DFT results

At the r²SCAN level, S on Ge's site next to interstitial O in diamond-cubic Ge [Fd-3m] (at the measured lattice, charge +2) (remark: such values missed their lab check; one k-point can split like atoms by about 0.3 eV) shows an initial-state Ge 2p ΔBE referenced to the defect-free host (1 atom, distance to defect center 3.6 Å, algebraic maximum over 3 nonequivalent sites at that distance) of 1.04 eV, an initial-state E_B(defective) − E_B(pristine) for Ge 2p, averaged over 2 atoms 4.0 Å from the defect center of 0.17 eV, a ΔE_B(Ge 2p) w.r.t. perfect bulk (initial-state approx., 1 atom, 4.7 Å from defect center) of 0.43 eV, an initial-state E_B(defective) − E_B(pristine) for Ge 2p, averaged over 2 atoms 4.8 Å from the defect center of 0.46 eV, a ΔE_B(Ge 2p) w.r.t. perfect bulk (initial-state approx., 1 atom, 5.0 Å from defect center) of 0.24 eV and a ΔE_B(Ge 2p) w.r.t. perfect bulk (initial-state approx., 1 atom, 5.3 Å from defect center) of 0.38 eV.